First-principles data

According to PBEsol on r2SCAN geometries, bismuth incorporated on the carbon sublattice in WC (P-6m2) (rich limits set by the pure elements or spontaneous vacancies, ignoring other compounds) (remark: not checked against measurements) has a solution energy (W-rich, Bi from bulk Bi) of 10.96 eV and a solution energy (C-rich, Bi from bulk Bi) of 11.45 eV.

At the optB86b-vdW on r2SCAN geometries level, Zn on Zr's site in Zr (P63/mmc) (remark: not checked against measurements) shows a solution energy (against bulk Zn) of -0.22 eV.

According to RPBE on r2SCAN geometries, lithium incorporated on the vanadium sublattice in VN (P-6m2) (remark: not checked against measurements) has a solution energy (against bulk Li and bulk V) of 2.66 eV.

At the DFT (r2SCAN) level, an interstitial Sb atom in sp²-bonded a-BN (charge -1, Fermi level at mid-gap, mean over cells' lowest sites) (remark: not checked against measurements; the glass is a bond-switching model; the guest binds to a flaw of the glass in some cells; an electronic state is unsure; the glass settled further in some cells) shows a solution energy (against bulk Sb) of 1.36 eV and a solution energy (against a free Sb atom) of -1.18 eV.

At the RPBE on r2SCAN geometries level, Co on Mo's site in Mo3Si (Pm-3n) (rich limits set by the pure elements or spontaneous vacancies, ignoring other compounds) (remark: not checked against measurements) shows a solution energy (Mo-rich, Co from bulk Co) of 1.06 eV and a solution energy (Si-rich, Co from bulk Co) of 0.65 eV.

At the r2SCAN+rVV10 on rescaled r2SCAN geometries level, interstitial O in Ti2CN (I41/amd) (most stable site, O takes a site of N and pushes that atom out, O next to 6 Ti and 1 C, one N atom moved from its own site to a site of C, host C displaced off the lattice sites, O taken from O2 gas) (remark: not checked against measurements; the lowest interstitial has a host atom off its site, which may take a high barrier to reach; in the undisturbed crystal it would dissolve less, bind to vacancies much more strongly and perhaps move faster) shows a solution energy (without zero-point energy) of 0.67 eV and a solution energy (with zero-point energy from r2SCAN) of 0.69 eV.

According to DFT (r2SCAN), titanium incorporated on the rhodium sublattice in RhSi (Pnma) (remark: not checked against measurements) has a solution energy (against bulk Ti and bulk Rh) of 1.06 eV.

At the PBEsol on r2SCAN geometries level, an interstitial palladium atom in W2N (I41/amd) (remark: not checked against measurements; the host's order may not be its lowest; a lower, disordered structure isn't counted) shows a solution energy (against bulk Pd) of 5.24 eV.

At the DD-PBE0 on r2SCAN geometries level, an added Mo atom in a-Ta3N5 (charge +3, Fermi level at mid-gap, mean over cells' lowest sites) (remark: not checked against measurements; a learned potential made the glass; an electronic state is unsure) shows a solution energy (against a free Mo atom) of -7.75 eV.

At the PBEsol on r2SCAN geometries level, indium incorporated on the carbon sublattice in NbC (Fm-3m) (remark: not checked against measurements; the ideal crystal is unstable in this method) shows a solution energy (against bulk In and diamond) of 6.73 eV.

At the PBEsol on r2SCAN geometries level, cadmium incorporated on the silicon sublattice in ZrSi2 (Cmcm) (the lowest of the inequivalent sites, rich limits set by the pure elements or spontaneous vacancies, ignoring other compounds) (remark: not checked against measurements) shows a solution energy (Zr-rich, Cd from bulk Cd) of -0.29 eV and a solution energy (Si-rich, Cd from bulk Cd) of 0.85 eV.

According to RPBE on r2SCAN geometries, silicon incorporated on the nitrogen sublattice in TaN (P-62m) (rich limits set by the pure elements or spontaneous vacancies, ignoring other compounds) (remark: not checked against measurements; may not be converged with the cell's size) has a solution energy (Ta-rich, Si from bulk Si) of 3.60 eV and a solution energy (N-rich, Si from bulk Si) of 5.57 eV.